First-principles data

At the rev-vdW-DF2 level, the reaction AlH(N(CH3)2)* → Al(N(CH3)2)* + H* on Al/Cu-terminated η2-CuAl(001) (axes b < c < a) shows a length of the breaking Al-H bond in the transition state of 2.58 angstrom, an absolute value of the transition-state imaginary frequency, frozen slab of 425 cm⁻¹, a Bader charge on the adsorbate in the transition state (net) of -0.49 e and a ΔZPE‡ (forward) of -0.05 eV.